Calculated properties

RPBE on rescaled r2SCAN geometries predicts that a freestanding (100) thin film (t = 0.72 nm) of cubic NiAl (space group Pm$\bar{3}$m) (5 atomic layers, Al-terminated on both sides, ordered H adlayer of 6.1 atoms/nm² on the top surface, T = 300 K, transport along [010]) (remark: not checked against measurements; for the clean film: a slightly lower magnetic state may exist) has a ballistic conductance ratio G/G$_{clean}$ (same crystallographic direction) of 0.631. RPBE on rescaled r2SCAN geometries gives a freestanding (100) thin film (t = 0.66 nm) of cubic CoSi (space group P2$_{1}$3) (thickness: 12 atomic layers, both terminations: Co/Si, cut 0.87 Å above the next Co/Si layer, top-face adsorbate: F (ordered, 5.2 atoms/nm²), T: 300 K, current: in-plane <100> axis of lower conductance) (remark: not checked against measurements; functionals differ widely on its moments; for the clean film: very sensitive to the Fermi level) a ballistic conductance ratio G/G$_{clean}$ (same crystallographic direction) of 0.839. RPBE on rescaled r2SCAN geometries predicts that a freestanding (111) thin film (t = 0.62 nm) of cubic NiSi$_{2}$ (space group Fm$\bar{3}$m) (conduction along [10$\bar{1}$] at 300 K, slab of 6 atomic layers cleaved to leave Si 0.78 Å above the underlying Ni plane on each face, ordered array of 8 O adatoms per nm² on the upper face) (remark: not checked against measurements; for the clean film: a slightly lower magnetic state may exist) has a ballistic conductance ratio G/G$_{clean}$ (same crystallographic direction) of 0.655. r2SCAN predicts that a freestanding (111) thin film (t = 0.71 nm) of cubic Al$_{3}$Sc (space group Pm$\bar{3}$m) (3 atomic layers thick, top surface covered by an ordered nitrogen overlayer at 3.5 atoms nm⁻², T = 300 K, current ∥ [10$\bar{1}$]) (remark: not checked against measurements; for the clean film: very sensitive to the Fermi level) has a ballistic conductance ratio G/G$_{clean}$ (same crystallographic direction) of 1.29. r2SCAN predicts that a freestanding (110) thin film (t = 1.09 nm) of cubic Ir (space group Fm$\bar{3}$m) (8 atomic layers thick, top surface covered by an ordered nitrogen overlayer at 9.5 atoms nm⁻², T = 300 K, current ∥ [1$\bar{1}$0]) (remark: not checked against measurements; the adsorbed layer is unstable against desorbing as molecules; for the clean film: a lower magnetic state may have been missed; for the clean film: magnetic here, unlike the bulk, perhaps spuriously; for the clean film: functionals differ widely on its moments) has a ballistic conductance ratio G/G$_{clean}$ (same crystallographic direction) of 0.940. PBEsol + non-self-consistent spin-orbit coupling on rescaled r2SCAN geometries gives a freestanding (100) thin film (t = 0.69 nm) of tetragonal NbAs (space group I4$_{1}$md) (4 atomic layers thick, top surface covered by an ordered hydrogen overlayer at 2.4 atoms nm⁻², T = 300 K, current ∥ [001]) (remark: not checked against measurements; a slightly lower magnetic state may exist; for the clean film: a slightly lower magnetic state may exist) a ballistic conductance ratio G/G$_{clean}$ (same crystallographic direction) of 1.19. PBEsol on rescaled r2SCAN geometries gives a freestanding (0001) thin film (t = 0.8 nm) of hexagonal MoP (space group P$\bar{6}$m2) (5 atomic layers, Mo-terminated on both sides, ordered N adlayer of 5.5 atoms/nm² on the top surface, T = 300 K, transport along [1$\bar{1}$00]) (remark: not checked against measurements; for the clean film: functionals differ widely on its moments) a ballistic conductance ratio G/G$_{clean}$ (same crystallographic direction) of 0.462. PBEsol on rescaled r2SCAN geometries gives a freestanding (111) thin film (t = 1.1 nm) of cubic Rh (space group Fm$\bar{3}$m) (5 atomic layers thick, top surface covered by an ordered fluorine overlayer at 8 atoms nm⁻², T = 300 K, current ∥ [1$\bar{2}$1]) (remark: not checked against measurements; for the clean film: functionals differ widely on its moments) a ballistic conductance ratio G/G$_{clean}$ (same crystallographic direction) of 0.807. RPBE on rescaled r2SCAN geometries gives a freestanding (001) thin film (t = 1.07 nm) of orthorhombic TiSi$_{2}$ (space group Fddd) (axes chosen so that a < b < c, 5-atomic-layer slab, ordered nitrogen overlayer on the upper surface, coverage 5.1 atoms nm⁻², 300 K, current in the [1$\bar{1}$0] direction) (remark: not checked against measurements; for the clean film: functionals differ widely on its moments) a ballistic conductance ratio G/G$_{clean}$ (same crystallographic direction) of 1.01. RPBE on rescaled r2SCAN geometries predicts that a freestanding (0001) thin film (t = 0.72 nm) of hexagonal TaN (space group P$\bar{6}$m2) (5 atomic layers, Ta-terminated on both sides, ordered N adlayer of 6.7 atoms/nm² on the top surface, T = 300 K, transport along [1$\bar{1}$00]) (remark: not checked against measurements; for the clean film: functionals differ widely on its moments) has a ballistic conductance ratio G/G$_{clean}$ (same crystallographic direction) of 0.795. RPBE on rescaled r2SCAN geometries predicts that a free-standing 1.1 nm thick (100) film of Mo (space group Im-3m) (7 atomic layers, with 10.1 N atoms/nm² adsorbed in an ordered layer on the top face, 300 K, current along [001]) (remark: not checked against measurements; for the clean film: functionals differ widely on its moments) has a ballistic conductance ratio G/G$_{clean}$ (same crystallographic direction) of 0.797. RPBE on rescaled r2SCAN geometries predicts that a free-standing 0.84 nm thick (001) film of NiSi (space group Pnma) (12 atomic layers, both faces Si-terminated and cut 0.59 Å above the next Ni layer, with 5.9 O atoms/nm² adsorbed in an ordered layer on the top face, 300 K, current along [010]) (remark: not checked against measurements; for the clean film: a slightly lower magnetic state may exist) has a ballistic conductance ratio G/G$_{clean}$ (same crystallographic direction) of 0.806.